r2SCAN gives Ta2O5 [Cm, monoclinic] a computed band gap of 3.6 eV. Experimentally, Ta2O5 (phase not stated) has a band gap of 4.0 eV (n-type).